Simulation summary

RPBE ΔSCF on r2SCAN+rVV10 geometries gives a surface Ta atom (bonded to H and 10 Ta, and to C of the adsorbate; 0.1 Å above the adsorbate-free surface's top heavy atom; one of 3 alike) beside reacted InMe3 (split into CH3In (on Ta) and 2 × CH3 (on Ta)) on bare Ta(110) slab (surface coverage 0.81 nm⁻²) (remark: its lab check passed, but had no case like this; other products may be lower) a core-level Ta 4f7/2 binding energy (from the Fermi level, calibrated to one measured line) of 22.01 eV and a core-level Ta 4f7/2 binding-energy shift (relative to the substrate's own line) of 0.45 eV.